First-principles data

MgCoP2O7 (P-1, triclinic) by r2SCAN+U => main component Vzz of the EFG tensor at Mg -1.72 ×10²¹ V/m², Mg-site field-gradient asymmetry parameter 0.86, magnitude of the Mg quadrupole coupling constant 8.27 MHz, max. NQR freq. (Mg) 2.24 MHz, main component Vzz of the EFG tensor at Co 7.86 ×10²¹ V/m², Co-site field-gradient asymmetry parameter 0.86
Pd5SnBi (P4/mmm) by r²SCAN => main component Vzz of the EFG tensor at Sn -5.00 ×10²¹ V/m², Sn-site field-gradient asymmetry parameter 0.00, main component Vzz of the EFG tensor at Bi -0.45 ×10²¹ V/m², Bi-site field-gradient asymmetry parameter 0.00, magnitude of the Bi quadrupole coupling constant 4.59 MHz, max. NQR freq. (Bi) 0.766 MHz
Sr6Sn5N2 (Pmmn, orthorhombic) by r²SCAN => main component Vzz of the EFG tensor at N -2.12 ×10²¹ V/m², N-site field-gradient asymmetry parameter 0.75, magnitude of the N quadrupole coupling constant 1.05 MHz, max. NQR freq. (N) 0.979 MHz
Pa2VF11 (C2/c) by r²SCAN => main component Vzz of the EFG tensor at V -2.46 ×10²¹ V/m², V-site field-gradient asymmetry parameter 0.13, magnitude of the V quadrupole coupling constant 3.10 MHz, max. NQR freq. (V) 0.663 MHz